Calculated properties

- amorphous InGaZnO4, O atom (bonded to 2 In and 2 Zn; to 2 In and 1 Zn without the defect; 3.14 Å from the defect) at an O vacancy holding one H (charge +1; as H on metal; the missing O was bonded to 1 In, 1 Ga and 1 Zn; nearest metals In at 1.9 Å, Ga at 2.3 Å, Zn at 2.4 Å, In at 2.8 Å and In at 3.4 Å): r2SCAN (remark: such values missed their lab check; a learned potential made the glass) quadrupole coupling C_Q of ¹⁷O 2.05 MHz, field-gradient asymmetry η 0.17